Task: estimate the DFT (LDA) result for rhombohedral In$_{2}$GaAlO$_{6}$ (R3) (remark: doubtful: it includes the strain energy of another functional's geometry).
Answer: mixing energy relative to Ga$_{3}$AlO$_{6}$ and In$_{3}$AlO$_{6}$ in the R3 structure 6.633 meV/atom